DFT results

Within r2SCAN+rVV10, orthorhombic YScS₃ [Pnma, No. 62] is found to have a total magnetic moment per atom of 0.0 μ_B/atom.

Within r2SCAN+rVV10, tetragonal Li₂LaAlTe₄ [I4̄2m, No. 121] is found to have a total magnetic moment per atom of 0.0 μ_B/atom.

ZrNiAs [P-6m2] was studied in OFR2, where its total magnetic moment per atom equals 0.0 μ_B/atom.

trigonal Bi₄GeSe₇ [P3̄m1, No. 164] was studied in r2SCAN+D4, where its total magnetic moment per atom equals 0.0 μ_B/atom.

tetragonal Ca₃CrO₅ [P4/nmm, No. 129] was studied in r2SCAN+U (remark: the magnetic order is undecided), where its total magnetic moment per atom equals 0.0 μ_B/atom.

Within r2SCAN, cubic TiSi₃₁ [I4̄3m, No. 217] is found to have a total magnetic moment per atom of 0.0 μ_B/atom.

cubic CePd₃S₄ [Pm3̄n, No. 223] was studied in r2SCAN (remark: the magnetic order is undecided), where its total magnetic moment per atom equals 0.0 μ_B/atom.

Within r2SCAN0, rhombohedral LaSc₇In₈F₄₈ [R3, No. 146] is found to have a total magnetic moment per atom of 0.0 μ_B/atom.

tetragonal CaOs₂Si₂ [I4/mmm, No. 139] was studied in r2SCAN, where its total magnetic moment per atom equals 0.0 μ_B/atom.

Within r2SCAN+rVV10, triclinic Cs₁₂Bi₃CuO₁₁ [P1, No. 1] is found to have a total magnetic moment per atom of 0.0 μ_B/atom.

monoclinic AgBiCu₂₃As₇S₃₂ [Cm, No. 8] was studied in r2SCANh, where its total magnetic moment per atom equals 0.0 μ_B/atom.

Within r2SCAN+D4, Bi6MoO9Cl6 [Pc] is found to have a total magnetic moment per atom of 0.0 μ_B/atom.

trigonal Sr₆Cr₂Ge₃WO₁₈ [P3̄m1, No. 164] was studied in r2SCAN, where its total magnetic moment per atom equals 0.0 μ_B/atom.

monoclinic NdCo₂Al [C2/m, No. 12] was studied in r2SCAN (remark: 4f moments left out), where its total magnetic moment per atom equals 0.0 μ_B/atom.

Within PBEsol, BaNi2B2 [I4/mmm] is found to have a total magnetic moment per atom of 0.0 μ_B/atom.

Within r2SCAN, tetragonal Sr₂Ca₂Be₃(SO₄)F₁₂ [P4̄m2, No. 115] is found to have a total magnetic moment per atom of 0.0 μ_B/atom.